Computed values

When a Sn atom (bonded to 4 N, and to N of the surface) of intact adsorbed Sn(NMe2)4 on bare GaN(10-10) (coverage 1.01 per nm²) is calculated with HSE06 ΔSCF on r2SCAN+rVV10 geometries (remark: not checked against measurements), the ΔBE of Sn 3d5/2 vs. 4-fold N-coordinated Sn in gas-phase Sn(N(CH3)2)4 is 0.02 eV.